[r2SCAN+rVV10] adsorbate-free Ru(0001), C atom (bonded to 3 H and N; one of 6 alike) of intact adsorbed Al(NMe2)3, surface coverage 0.99 nm⁻²: smallest bond length d(C–H) = 1.08 angstrom, max. C-H bond distance = 1.10 angstrom, interatomic distance between bonded C and N atoms = 1.47 angstrom, height above the topmost non-hydrogen atom of the adsorbate-free surface = 2.9 angstrom
[PBEsol on HSE06 geometries] SiO2/Si(110), interstitial H (charge -1; 0.1 Å into the Si from the interface; nearest its centre are H at 0.0 Å, Si at 1.5 Å and O at 2.3 Å) in a stack (remark: atoms' shifts narrowly missed their lab check; one small model of the interface): defect-induced Si 2p BE shift in the initial-state approximation (one atom, 1.5 Å from the defect center) = -0.86 eV, defect-induced O 1s BE shift in the initial-state approximation (one atom, 2.3 Å from the defect center) = -1.09 eV, defect-induced Si 2p BE shift in the initial-state approximation (one atom, 2.6 Å from the defect center) = -0.83 eV, defect-induced O 1s BE shift in the initial-state approximation (one atom, 2.6 Å from the defect center) = -0.31 eV, defect-induced Si 2p BE shift in the initial-state approximation (one atom, 2.9 Å from the defect center) = -0.40 eV, defect-induced initial-state Si 2p binding-energy shift for one atom 3.1 Å from the defect center (lower-valued of 2 site types at that distance) = -0.44 eV